Computed values

Crystal; Case; Theory; Remark; Apparent barrier (transition state vs. separated reactants) [eV]; Reaction barrier from the adsorbed state [eV]; Change in transition-state energy due to the inhibitor (inhibited − uninhibited, most favorable site on each) [eV]; Reaction energy from the separated reactants to the adsorbed products [eV]; Energy of the separated products relative to the separated reactants [eV]
hydroxylated monoclinic ZrO2(-111), with 4.5 bridging OH per nm²; "reaction O-H* + Zr(NMe2)4 → O-Zr(NMe2)3* + HNMe2 (Zr(NMe2)4 = tetrakis(dimethylamido)zirconium) at a full inhibitor layer of bis(dimethylamino)dimethylsilane (bound by SiMe2(NMe2)2 + H* → SiC4H12N* + C2H7N; 2.3 per nm²), less one molecule per cell,, 1.33 nm² cell"; optB88-vdW//r2SCAN+rVV10; not checked against measurements; -1.55; 0.51; 0.79; -2.17; -2.46